Formula & Symmetry & Case & Functional & Result & measured \\
\hline
orthorhombic CaCl2 & Pnnm & (010) surface, 13.0 Å film & HSE06@PBE & calculated E$_{g}$ (direct) 6.784 eV & bulk CaCl2 (Pnnm): band gap 10.5 eV (single crystal, XPS and quantum yield) \\
Mg$_{3}$P$_{2}$ & P$\bar{3}$m1 & (11$\bar{2}$0) surface, 10.3 Å film & PBEsol+D3 & ionization potential 4.25 eV & - \\